{"formula": "bilayer iridate Sr3Ir2O7", "sg": "No. 68", "xc": "DFT-r2SCAN", "d_max from O to its first coordination shell [Å]": 2.035}
{"formula": "LuScTa2O8", "sg": "No. 3", "case": "uniaxial strain ∥ [001]: -2%", "xc": "DFT-PBEsol", "d_max from O to its first coordination shell [Å]": 2.255, "average strain perpendicular to the loading direction [%]": 0.624}
{"formula": "InGaO3", "sg": "No. 8", "case": "uniaxial strain ∥ [010]: -3.6%, transverse dimensions constant", "xc": "DFT-PBE", "remark": "doubtful: the result may have an error that comes from the set-up or the analysis", "d_max from O to its first coordination shell [Å]": 2.179}
{"formula": "ordered Sn0.5Ge0.5O2", "sg": "No. 13", "case": "ε_biax = -1.2% in the (100) plane", "xc": "DFT-r2SCAN", "d_max from O to its first coordination shell [Å]": 2.125, "lattice strain perpendicular to the (100) planes [%]": 1.182}
{"formula": "orthorhombic Ba2SiO4", "sg": "No. 62", "case": "under 6 GPa", "xc": "DFT-PBEsol", "d_max from O to its first coordination shell [Å]": 1.643, "relative volume variation [%]": -6.342}
{"formula": "ordered Ge0.25Si0.75O2", "sg": "No. 12", "case": "ε_biax = +0.5% in the (001) plane", "xc": "DFT-PBEsol", "d_max from O to its first coordination shell [Å]": 1.901, "lattice strain perpendicular to the (001) planes [%]": -0.478}
{"formula": "TiWO5", "sg": "No. 31", "case": "uniaxial strain ∥ [010]: -2%", "xc": "DFT-PBE", "d_max from O to its first coordination shell [Å]": 2.012, "average strain perpendicular to the loading direction [%]": 0.342}
{"formula": "orthorhombic BaTiO3", "case": "ε_biax = +2.4% in the (001) plane", "xc": "DFT-PBEsol", "d_max from O to its first coordination shell [Å]": 2.035, "lattice strain perpendicular to the (001) planes [%]": -1.053}
{"formula": "CrO3", "sg": "No. 40", "case": "uniaxial strain ∥ [001]: +0.75%", "xc": "PBE+D3(BJ)", "d_max from O to its first coordination shell [Å]": 1.756, "average strain perpendicular to the loading direction [%]": -0.198}
{"formula": "MgCd2ZnO4", "sg": "No. 6", "case": "ε_biax = +2.4% in the (001) plane", "xc": "DFT-PBEsol", "d_max from O to its first coordination shell [Å]": 2.228, "lattice strain perpendicular to the (001) planes [%]": -2.684}
{"formula": "YLiS2O8", "sg": "No. 38", "case": "under 5 GPa", "xc": "DFT (LDA)", "d_max from O to its first coordination shell [Å]": 1.495, "relative volume variation [%]": -5.180}
{"formula": "orthorhombic CrVO4", "sg": "Cmcm", "case": "-1.5% uniaxial strain along [001]", "xc": "DFT-PBE", "d_max from O to its first coordination shell [Å]": 2.003, "average strain perpendicular to the loading direction [%]": 0.299}
{"formula": "HfGeSi4O12", "sg": "No. 5", "case": "under 3 GPa", "xc": "DFT-PBEsol", "remark": "doubtful", "d_max from O to its first coordination shell [Å]": 1.757}
{"formula": "BaSrTe2O6", "sg": "No. 6", "case": "ε_biax = +3% in the (001) plane", "xc": "DFT (LDA)", "d_max from O to its first coordination shell [Å]": 1.903, "lattice strain perpendicular to the (001) planes [%]": -2.029}
{"formula": "TaNbO5", "sg": "No. 10", "case": "ε_biax = +1.5% in the (001) plane", "xc": "DFT-PBEsol", "d_max from O to its first coordination shell [Å]": 2.168, "lattice strain perpendicular to the (001) planes [%]": -1.387}
{"formula": "PbPdCo2O4", "sg": "P2/m", "case": "+1.5% uniaxial strain along [010]", "xc": "DFT-PBEsol", "d_max from O to its first coordination shell [Å]": 2.171, "average strain perpendicular to the loading direction [%]": -0.379}